formula; space group; case; method; remark; result
AlHMe2 adsorbed on hydroxylated anatase TiO2(001), with 4.7 terminal OH per nm²; -; molecular adsorption, coverage 0.78 nm⁻²; r²SCAN+rVV10; "the real surface's reconstruction is left out; at best metastable, as a reacted form is lower in r2SCAN+rVV10"; "distortion energy of the surface on adsorption 0.68 eV; deformation energy of the adsorbate 0.46 eV; adsorbate-surface interaction energy E_int at the adsorbed geometry -2.77 eV; nonlocal vdW term of the adsorption energy -0.30 eV"
the reactant complex of the gas-phase protolysis Ir(acac)(CO)2 + CH3OH → Ir(CH3O)(CO)2 + Hacac; -; "singlet; Hacac: acetylacetone (enol), acac: acetylacetonate"; ωB97M-V//ωB97X-D3(BJ); not checked against measurements; enthalpy change from the free reactants at 298 K 20.8 kJ/mol
reaction RhF6* + Si* → RhF5* + SiF* on Si-terminated MnP-type RhSi(011) (axes b < a < c); -; -; r²SCAN+rVV10//rev-vdW-DF2; "the same calculation in rev-vdW-DF2 missed its lab check; the path may rise further; a lower minimum lies just before the saddle; only an estimate, as no saddle converged; the top lies below the separated reactants or products"; activation barrier with respect to the separately adsorbed reactants -0.04 eV
W(110) with a (2×1) overlayer of 0.5 ML O in threefold hollow sites; -; reaction SiMe3(NMe2) → SiMe3* + NMe2* (SiMe3(NMe2) = (dimethylamino)trimethylsilane), 1.13 nm² periodic slab, gas held at 10 Pa; transition-state theory on r²SCAN+rVV10; "this method missed its lab check on sticking probabilities; with estimated vibrations"; "lg(r_net / s⁻¹) per site, competing pathways excluded, T = 150 °C -2.0; lg(r_net / s⁻¹) per site, competing pathways excluded, T = 250 °C -2.3; lg(r_net / s⁻¹) per site, competing pathways excluded, T = 350 °C -2.5; lg(r_net / s⁻¹) per site, competing pathways excluded, T = 450 °C -3.0"
GaAs; F-43m; interstitial Ni at the core of the 30° Shockley partial dislocation with Ga core atoms, Burgers vector 1/6⟨112⟩, line along ⟨110⟩, glide plane (111), core structure: glide set, with its core atoms paired along the line, one defect per 16.0 Å of line; r2SCAN; not checked against measurements; "core-site defect level (+2/+1) above bulk Ev 0.23 eV; core-site defect level (+1/0) above bulk Ev 0.23 eV; charge transition level ε(+1/0) in the bulk, relative to the VBM 0.17 eV"
Al(C2H5)3 adsorbed on Al/Ni-terminated NiAl(110) precovered with 3.0 (Cp) per nm²; -; 1.64 nm² cell; RPBE//rev-vdW-DF2; the same calculation in rev-vdW-DF2 missed its lab check on clean surfaces; E_ads (negative if bound) 0.24 eV
O-enriched TiN(001)/monoclinic HfO2(010)/TiN(001) heterostructure (O excess of 3.7 nm⁻²); -; "Ti atom (bonded to 2 O at 1.93 to 2.21 Å and 4 N at 2.02 to 2.25 Å; bonded to the added O; in the electrode's outer plane) at O on N's site (in the electrode's outer plane) in a stack"; r²SCAN ΔSCF; "atoms' shifts narrowly missed their lab check; one small model of the interface"; "Ti 2p3/2 binding energy relative to the Fermi level, calibrated to one measured line 455.90 eV; Ti 2p CLS vs. the average BE in the defect-free electrode interior 0.93 eV"
ZnGaInO4; P2/m; zinc on the gallium site (Zn_Ga), Ga and Zn ordered in rows, charge 0, spin 1/2, about Cs symmetry, nucleus: Zn with 4 O at 1.94 to 1.98 Å, part of the defect, 2.52 Å from the atom with the most spin; DD-PBE0 on HSE06 geometries; the isotropic part lacks core polarization; "⁶⁷Zn isotropic hyperfine interaction A_iso -20.2 MHz; Zn-67 anisotropic HFCC A_dip (A∥ = A_iso + 2A_dip) 2.23 MHz"
H-transfer step from adsorbed C2H6 to the Ru(0001) surface, C2H6* → C2H5* + H*; -; -; rev-vdW-DF2; not checked against measurements; reaction energy for separately adsorbed reactants and products -0.32 eV
the transition state of the gas-phase oxidative addition Ir(acac)(cod) + SiH4 → IrH(SiH3)(acac)(cod); -; "singlet path; acac: acetylacetonate, cod: 1,5-cyclooctadiene"; ωB97X-D3(BJ); -; "absolute value of the imaginary frequency 53 1/cm; sum of Hirshfeld atomic charges Σq over the fragment from reactant 1 0.00 e"
stepped Mo(321) with one Mo atom at a depth of 4.0 Å replaced by B; -; -; r²SCAN+rVV10 on rescaled rev-vdW-DF2 geometries; the same calculation in rev-vdW-DF2 missed its lab check on pure metals; reaction energy of B-for-Mo substitution by BH3 gas, with 3/2 H2(g) and solid Mo as by-products 1.14 eV
TiBr2; P-3m1; -; RPBE//rev-vdW-DF2; "not checked against measurements; has imaginary modes; open d shells are described poorly without a U"; "Gibbs formation energy at 200 °C under 1 bar Br2, from solid Ti, harmonic phonons -0.680 eV per atom; Gibbs formation energy at 300 °C under 1 bar Br2, from solid Ti, harmonic phonons -0.626 eV per atom; Gibbs formation energy at 400 °C under 1 bar Br2, from solid Ti, harmonic phonons -0.572 eV per atom"
amorphous multicomponent oxide with In, Ga and Zn cations in a mole ratio of 1:3:2; -; "O atom (bonded to 1 In, 1 Ga and 1 Zn; 2.75 Å from the defect) at interstitial H (charge -1; as a hydroxyl; nearest metals Zn at 2.4 Å, Zn at 2.5 Å, Ga at 2.5 Å, Zn at 2.8 Å and In at 3.1 Å)"; HSE06 on r²SCAN geometries; "such values missed their lab check; a learned potential made the glass; metals trap two of the electrons, and in HSE06 such forms are almost never as stable as charge +1; includes a lasting rearrangement of the glass"; ¹⁷O quadrupole coupling constant (C_Q) 5.28 MHz
freestanding HfO2 membrane with (-111) faces and 6 cation layers, derived from the monoclinic P21/c polymorph; -; bare, doped with 1 Ce for Hf per 44 Å² cell, dopants in the middle layers; one-shot HSE06 on r²SCAN+rVV10 orbitals and geometries; "not checked against measurements; the k-mesh can miss a band edge"; "ionisation energy I measured to the upper of the slab's two vacuum levels 7.57 eV; ionization energy of the surface with the lower vacuum level 7.54 eV; electron affinity of the surface with the higher vacuum level 3.12 eV; electron affinity χ at the face with the lower vacuum level 3.09 eV; calculated band gap (counting any surface states) 4.5 eV"
polycrystalline copper (fcc) interconnect line with a 1 nm insulating liner; -; trench twice as deep as wide, 295 K, diffuse walls, grain length a third of the conductor's width; r²SCAN + a Boltzmann-Landauer line model; "not checked against measurements; some of the line model's inputs missed their lab checks; the grain boundaries' resistance may not be converged; the grain boundaries' resistance may depend on the cell"; unit-length resistance of the line at a trench width of 12 nm 515 Ω/μm
Ir; Fm-3m; freestanding 1.35-nm-thick (100)-oriented thin film, 7-layer slab at 300 K, current in the [001] direction; RPBE on rescaled r²SCAN geometries; not checked against measurements; "width-normalized ballistic conductance 30.2 G₀/nm; ballistic Landauer conductance per cross-sectional area G/A 1.72 ×10¹⁵ S/m²; ballistic conductance per unit area normalised by its bulk value 0.855; σ/σ_bulk in the constant relaxation time approximation with τ = τ_bulk 0.677"
alpha-quartz SiO2; P3221; Gd on Si's site; G0W0 from r²SCAN + r²SCAN relaxation energies; "an unsure finite-size correction; the carriers may be the host's own; a charge may not be stable; the host's gap may be too narrow; the carriers probably lie mostly on the host's atoms; not converged with the cell's size; not checked against measurements; 4f levels left out"; (+2/+1) CTL above the VBM 0.56 eV
γ-AlTi; -; -; r²SCAN + Boltzmann transport; this method missed its lab check; "electrical resistivity due to phonon scattering at 295 K, current along a 13.9 micro-ohm cm; electrical resistivity due to phonon scattering at 295 K, current along c 25.6 micro-ohm cm; directionally averaged electron-phonon resistivity at 295 K 16.4 micro-ohm cm"
monoclinic HfO2; P2_1/c; defect pair of carbon on the oxygen site and zirconium on the hafnium site (C_O–Zr_Hf), charge +4, at a 3-fold site of O, C1 symmetry, local vibrational mode: the 2nd highest of 3, mainly a stretch of O-C; HSE06 at r²SCAN's lattice; its lab check passed, but had no case like this; vibrational frequency in the harmonic approximation 1250 1/cm
dissociative electron attachment to gas-phase AgI yielding I⁻ and Ag; -; -; ωB97M-V//ωB97X-D3(BJ); not checked against measurements; thermochemical threshold at 0 K -0.47 eV
polar orthorhombic Pca2_1 phase of HfO2 with 12.5% of its cations replaced by Y clustered on neighbouring sites and 3.12% of its O sites vacant for charge compensation; -; σ = 0, Hf28Y4O62 supercell; r²SCAN+rVV10; -; "ρ 9.738 g cm⁻³; effective frequency of the polar phonons 275 1/cm"
decomposition of chemisorbed or physisorbed SiH2Cl2 to surface-bound SiH2Cl and Cl on Ni/Si-terminated NiSi(111); -; -; r²SCAN+rVV10//rev-vdW-DF2; "the same calculation in rev-vdW-DF2 missed its lab check; the saddle is mainly another motion than the bond's breaking; further bonds break past the saddle"; "ETS − EIS, with the adsorbed reactant as initial state 0.27 eV; transition-state energy referenced to the vapour-phase reactant -0.15 eV"
otherwise clean Si(001)-2×1 with one C atom in the nearest like top site not bonded to the site; -; "reaction SiH2* → SiH* + H* (decomposition of an adsorbed fragment; the group's H moves to a surface Si atom that is bonded to its site) bridging neighbouring atoms of two dimers in one row (Si and Si), periodic surface cell, 2.36 nm²"; rev-vdW-DF2//r²SCAN+rVV10; "not checked against measurements; a state with two lone dangling bonds may have a lower, spin-polarized form"; reaction energy -0.13 eV
surface-bound SiBr3I on silicon-terminated NbSi2(10-12); -; -; optB88-vdW//rev-vdW-DF2; the same calculation in rev-vdW-DF2 missed its lab check on binding energies; "adsorption free energy in the harmonic approximation at 200 °C and 10 Pa 0.58 eV; adsorption free energy in the harmonic approximation at 300 °C and 10 Pa 0.84 eV; adsorption free energy in the harmonic approximation at 400 °C and 10 Pa 1.10 eV"